DFT results

formula & case & functional & remark & result \\
\hline
O on C's site with added H near the interface of SiO2 on the polar faces of 4H-SiC & 4.2 Å into the 4H-SiC from interface 1, the Si face, (0001), of 4H-SiC against SiO2 & HSE06 & one site in one model; this method missed its lab check & a$_{iso}$ (29Si, atom with the most spin, q = 0) -441.3 MHz \\
aqueous Si–Si bond cleavage in SiH(SiH$_{3}$)F-SiH$_{3}$ (a cluster model of silicon) by H2O with the assistance of H$_{3}$PO$_{4}$ & 3 added explicit waters, c(etchant) = 1 mol/L, associative path instead of the lowest path located & LC-ωPBE-D3(BJ)/SMD//B3LYP-D4 & this method missed its lab check & ΔG‡(25 °C, largest rise from reactants or any earlier minimum) 119.0 kJ mol⁻¹ \\